First-principles data

r2SCAN on HSE06 geometries predicts that aluminum on the hafnium site adjacent to aluminum on the hafnium site in monoclinic HfO2 (charge -1, spin 1/2, about C1 symmetry, nucleus: Hf with 7 O at 2.03 to 2.32 Å, 4.81 Å from the atom with the most spin) (remark: this charge is never the stable one) has a net unpaired spin inside the atomic Voronoi polyhedron of 0.001 electrons.